Computed values

Calculations on O on N's site next to interstitial O in beta-Si3N4 [P63/m] (charge 0, spin 1/2, on the N site with 3 Si at a mean 1.73 Å, about Cs symmetry, nucleus: N with 3 Si at 1.77 Å, 2.22 Å from the atom with the most spin) with HSE06 yield an isotropic hyperfine parameter A_iso of ¹⁴N of 20.6 MHz, a ¹⁴N anisotropic hyperfine constant b (A∥ = a + 2b) of 15.8 MHz, a ¹⁴N quadrupole coupling constant e²qQ/h of -0.57 MHz, an EFG asymmetry (V_xx − V_yy)/V_zz of 0.54, a ∫(ρ↑ − ρ↓) dV over the atom's Voronoi cell of 0.282 electrons and a N_s↑ − N_s↓ in the atom's PAW sphere of 0.011 electrons.